Formula  Case  Functional  Remark  Result
InGaZnO4 (amorphous, low density, 5.53 g/cm³)  O atom (bonded to 1 In, 1 Ga and 1 Zn; 3.09 Å from the defect) at interstitial H (charge +1; as a hydroxyl; nearest metals Ga at 2.3 Å, Zn at 2.6 Å, Zn at 2.9 Å, Zn at 3.6 Å and Zn at 3.6 Å)  r2SCAN meta-GGA  such values missed their lab check; a learned potential made the glass; includes a lasting rearrangement of the glass  nuclear quadrupole coupling constant C_Q of ¹⁷O 4.62 MHz; electric field gradient asymmetry parameter 0.82
amorphous In-Ga mixed oxide with a molar In-to-Ga ratio of 1:1  O atom (neighbours Ga at 1.95 Å (which has 3 O), In at 2.23 Å (6 O), In at 2.23 Å (6 O), In at 2.37 Å (6 O); 2.6 Å from the defect) at an O vacancy (charge 0; the missing O was bonded to 1 In and 2 Ga; nearest metals Ga at 1.7 Å, Ga at 1.7 Å, In at 2.5 Å, In at 2.9 Å and Ga at 3.2 Å)  r2SCAN meta-GGA  such values missed their lab check; a learned potential made the glass  nuclear quadrupole coupling constant C_Q of ¹⁷O -4.45 MHz; electric field gradient asymmetry parameter 0.39
amorphous InGaZnO_x (In/Ga/Zn molar ratio 2/1/1)  O atom (bonded to 2 In and 1 Zn; 2.95 Å from the defect) at an O vacancy holding one H (charge +1; as H on metal; the missing O was bonded to 3 In and 1 Zn; nearest metals In at 1.9 Å, In at 2.2 Å, In at 2.3 Å, Ga at 3.5 Å and Zn at 3.5 Å)  LAK on r²SCAN geometries  such values missed their lab check; a learned potential made the glass; includes a lasting rearrangement of the glass  nuclear quadrupole coupling constant C_Q of ¹⁷O 2.66 MHz
amorphous InGaZnO_x (In/Ga/Zn molar ratio 4/2/3)  O atom (bonded to 1 In and 2 Ga at 1.84 to 2.13 Å), defect-free, quenched sample 6  r2SCAN meta-GGA  such values missed their lab check; a learned potential made the glass  nuclear quadrupole coupling constant C_Q of ¹⁷O 5.88 MHz; electric field gradient asymmetry parameter 0.07
amorphous InGaZnO_x (In/Ga/Zn molar ratio 2/2/1)  O atom (bonded to 2 Ga and 1 Zn at 1.80 to 1.92 Å), defect-free, quenched sample 7  HSE06 on r²SCAN geometries  such values missed their lab check; a learned potential made the glass  nuclear quadrupole coupling constant C_Q of ¹⁷O 5.08 MHz
amorphous Ga2O3  O atom (bonded to 3 Ga; 2.55 Å from the defect) at interstitial H (charge -1; as H on metal; nearest metals Ga at 1.6 Å, Ga at 1.7 Å, Ga at 2.5 Å, Ga at 2.6 Å and Ga at 3.2 Å)  r2SCAN meta-GGA  such values missed their lab check; a learned potential made the glass; usually not the lowest form at this charge  nuclear quadrupole coupling constant C_Q of ¹⁷O 6.34 MHz; electric field gradient asymmetry parameter 0.23
amorphous InGaZnO_x (In/Ga/Zn molar ratio 1/1/4)  O atom (bonded to 4 Zn; 3.22 Å from the defect) at an O vacancy (charge 0; the missing O was bonded to 1 In, 1 Ga and 2 Zn; nearest metals Ga at 1.6 Å, Zn at 1.7 Å, In at 2.4 Å, Zn at 2.6 Å and Zn at 3.3 Å)  LAK on r²SCAN geometries  such values missed their lab check; a learned potential made the glass  nuclear quadrupole coupling constant C_Q of ¹⁷O -2.58 MHz
amorphous InGaZnO_x (In/Ga/Zn molar ratio 5/1/6)  O atom (bonded to 3 In and 1 Zn; 3.40 Å from the defect) at interstitial H (charge -1; as a hydroxyl; nearest metals Zn at 2.4 Å, Zn at 2.5 Å, Zn at 2.5 Å, Ga at 2.7 Å and In at 2.8 Å)  r2SCAN meta-GGA  such values missed their lab check; a learned potential made the glass; it may ionize in a larger cell; metals trap two of the electrons, and in HSE06 such forms are almost never as stable as charge +1; includes a lasting rearrangement of the glass  nuclear quadrupole coupling constant C_Q of ¹⁷O 2.82 MHz; electric field gradient asymmetry parameter 0.48
amorphous Ga-Zn oxide (Ga:Zn = 1:5)  O atom (bonded to 4 Zn; 3.03 Å from the defect) at an O vacancy (charge 0; the missing O was bonded to 4 Zn; nearest metals Zn at 1.4 Å, Zn at 1.9 Å, Zn at 1.9 Å, Ga at 3.3 Å and Zn at 3.5 Å)  HSE06 on r²SCAN geometries  such values missed their lab check; a learned potential made the glass  nuclear quadrupole coupling constant C_Q of ¹⁷O -1.68 MHz
amorphous In-Ga-Zn oxide (In:Ga:Zn = 1:3:6)  O atom (bonded to 3 Zn; 3.05 Å from the defect) at an O vacancy (charge +2; the missing O was bonded to 4 Zn; nearest metals Zn at 2.2 Å, Zn at 2.3 Å, Zn at 2.5 Å, Zn at 2.6 Å and Zn at 2.7 Å)  r2SCAN meta-GGA  such values missed their lab check; a learned potential made the glass; the sign means little, as η is near 1  nuclear quadrupole coupling constant C_Q of ¹⁷O 4.81 MHz; electric field gradient asymmetry parameter 0.94
amorphous In-Ga mixed oxide with a molar In-to-Ga ratio of 1:2  O atom (bonded to 1 In and 3 Ga; 3.58 Å from the defect) at an O vacancy (charge 0; the missing O was bonded to 1 In and 2 Ga; nearest metals Ga at 1.6 Å, Ga at 1.7 Å, In at 2.2 Å, In at 3.3 Å and Ga at 3.5 Å)  LAK on r²SCAN geometries  such values missed their lab check; a learned potential made the glass  nuclear quadrupole coupling constant C_Q of ¹⁷O 4.68 MHz
amorphous InGaZnO_x (In/Ga/Zn molar ratio 1/4/1)  O atom (bonded to 1 In and 2 Ga; 3.90 Å from the defect) at an O vacancy (charge 0; the missing O was bonded to 1 In and 2 Ga; nearest metals Ga at 1.6 Å, Ga at 1.7 Å, In at 2.0 Å, Ga at 3.0 Å and Ga at 3.3 Å)  r2SCAN meta-GGA  such values missed their lab check; a learned potential made the glass; the sign means little, as η is near 1  nuclear quadrupole coupling constant C_Q of ¹⁷O -2.23 MHz; electric field gradient asymmetry parameter 0.94
amorphous InGaZnO_x (In/Ga/Zn molar ratio 5/1/3)  O atom (neighbours In at 2.10 Å (which has 6 O), In at 2.11 Å (6 O), Zn at 2.20 Å (4 O), Zn at 2.22 Å (4 O); 2.58 Å from the defect) at interstitial H (charge -1; as H on metal; nearest metals Zn at 1.7 Å, Zn at 1.8 Å, Zn at 1.9 Å, In at 3.3 Å and In at 3.3 Å)  HSE06 on r²SCAN geometries  such values missed their lab check; a learned potential made the glass; usually not the lowest form at this charge; the sign means little, as η is near 1  nuclear quadrupole coupling constant C_Q of ¹⁷O -4.12 MHz; electric field gradient asymmetry parameter 0.90
a-In2O3  O atom (neighbours In at 2.09 Å (which has 6 O), In at 2.14 Å (5 O), In at 2.17 Å (6 O), In at 2.20 Å (5 O); 3.01 Å from the defect) at an O vacancy (charge 0; the missing O was bonded to 4 In; nearest metals In at 1.6 Å, In at 1.8 Å, In at 2.2 Å, In at 2.5 Å and In at 3.6 Å)  r2SCAN meta-GGA  such values missed their lab check; a learned potential made the glass  nuclear quadrupole coupling constant C_Q of ¹⁷O -1.72 MHz; electric field gradient asymmetry parameter 0.19
amorphous InGaZnO_x (In/Ga/Zn molar ratio 1/3/2)  O atom (bonded to 1 In and 2 Ga at 1.86 to 2.05 Å), defect-free, quenched sample 5  r²SCAN with semicore states  such values missed their lab check; a learned potential made the glass  nuclear quadrupole coupling constant C_Q of ¹⁷O 4.72 MHz
amorphous In-Zn mixed oxide with a molar In-to-Zn ratio of 5:1  O atom (bonded to 4 In; to 3 In without the defect; 2.99 Å from the defect) at interstitial H (charge -1; as a hydroxyl; nearest metals In at 2.4 Å, In at 2.6 Å, In at 2.6 Å, In at 2.9 Å and In at 3.0 Å)  LAK on r²SCAN geometries  such values missed their lab check; a learned potential made the glass; it may ionize in a larger cell; metals trap two of the electrons, and in HSE06 such forms are almost never as stable as charge +1; includes a lasting rearrangement of the glass  nuclear quadrupole coupling constant C_Q of ¹⁷O 2.84 MHz
amorphous InGaZnO_x (In/Ga/Zn molar ratio 10/1/1)  O atom (bonded to 2 In and 1 Ga; 3.16 Å from the defect) at an O vacancy holding one H (charge -1; as H on metal; the missing O was bonded to 3 In; nearest metals Ga at 1.6 Å, In at 2.1 Å, In at 2.1 Å, In at 2.2 Å and In at 3.9 Å)  r2SCAN meta-GGA  such values missed their lab check; a learned potential made the glass; it may ionize in a larger cell; metals trap two of the electrons, and in HSE06 such forms are almost never as stable as charge +1  nuclear quadrupole coupling constant C_Q of ¹⁷O 6.43 MHz; electric field gradient asymmetry parameter 0.12
amorphous InGaZnO_x (In/Ga/Zn molar ratio 2/1/3)  O atom (bonded to 1 In, 1 Ga and 1 Zn; 3.28 Å from the defect) at an O vacancy holding one H (charge +1; as H on metal; the missing O was bonded to 1 In and 2 Zn; nearest metals Zn at 2.0 Å, Zn at 2.2 Å, In at 2.5 Å, Zn at 3.0 Å and In at 3.1 Å)  HSE06 on r²SCAN geometries  such values missed their lab check; a learned potential made the glass  nuclear quadrupole coupling constant C_Q of ¹⁷O 4.89 MHz
amorphous In-Ga oxide (In:Ga = 3:1)  O atom (bonded to 3 In at 2.04 to 2.25 Å), defect-free, quenched sample 4  r²SCAN with semicore states  such values missed their lab check; a learned potential made the glass  nuclear quadrupole coupling constant C_Q of ¹⁷O 5.56 MHz
amorphous InGaZnO_x (In/Ga/Zn molar ratio 4/1/1)  O atom (bonded to 3 In and 1 Ga at 2.03 to 2.39 Å), defect-free, quenched sample 4  HSE06 on r²SCAN geometries  such values missed their lab check; a learned potential made the glass  nuclear quadrupole coupling constant C_Q of ¹⁷O 1.61 MHz
amorphous In-Zn mixed oxide with a molar In-to-Zn ratio of 1:1  O atom (bonded to 1 In and 4 Zn; 3.71 Å from the defect) at interstitial H (charge -1; as H on metal; nearest metals Zn at 1.7 Å, Zn at 1.8 Å, In at 2.8 Å, Zn at 2.9 Å and Zn at 3.1 Å)  HSE06 on r²SCAN geometries  such values missed their lab check; a learned potential made the glass; usually not the lowest form at this charge  nuclear quadrupole coupling constant C_Q of ¹⁷O 2.98 MHz
amorphous In-Ga mixed oxide with a molar In-to-Ga ratio of 2:1  O atom (bonded to 3 In at 2.05 to 2.15 Å), defect-free, quenched sample 2  r²SCAN with semicore states  such values missed their lab check; a learned potential made the glass  nuclear quadrupole coupling constant C_Q of ¹⁷O 4.46 MHz
amorphous InGaZnO_x (In/Ga/Zn molar ratio 2/3/1)  O atom (bonded to 2 Ga and 1 Zn; 2.80 Å from the defect) at an O vacancy holding one H (charge -1; as H on metal; the missing O was bonded to 1 In and 2 Ga; nearest metals Ga at 2.0 Å, In at 2.1 Å, Ga at 2.2 Å, Ga at 2.6 Å and Ga at 3.4 Å)  r2SCAN meta-GGA  such values missed their lab check; a learned potential made the glass; it may ionize in a larger cell; metals trap two of the electrons, and in HSE06 such forms are almost never as stable as charge +1  nuclear quadrupole coupling constant C_Q of ¹⁷O 5.31 MHz; electric field gradient asymmetry parameter 0.31
amorphous In-Ga-Zn oxide (In:Ga:Zn = 3:1:2)  O atom (bonded to 2 In and 1 Ga; 2.76 Å from the defect) at interstitial H (charge -1; as a hydroxyl; nearest metals Ga at 2.5 Å, In at 2.8 Å, Zn at 2.8 Å, Zn at 3.2 Å and Ga at 3.3 Å)  LAK on r²SCAN geometries  such values missed their lab check; a learned potential made the glass; it may ionize in a larger cell; metals trap two of the electrons, and in HSE06 such forms are almost never as stable as charge +1  nuclear quadrupole coupling constant C_Q of ¹⁷O -4.93 MHz
amorphous Ga-Zn oxide (Ga:Zn = 1:2)  O atom (bonded to 1 Ga and 3 Zn; 2.76 Å from the defect) at an O vacancy holding one H (charge -1; as H on metal; the missing O was bonded to 1 Ga and 3 Zn; nearest metals Zn at 1.5 Å, Zn at 1.6 Å, Zn at 1.8 Å, Zn at 2.0 Å and Zn at 3.3 Å)  r2SCAN meta-GGA  such values missed their lab check; a learned potential made the glass; metals trap two of the electrons, and in HSE06 such forms are almost never as stable as charge +1  nuclear quadrupole coupling constant C_Q of ¹⁷O -1.91 MHz; electric field gradient asymmetry parameter 0.89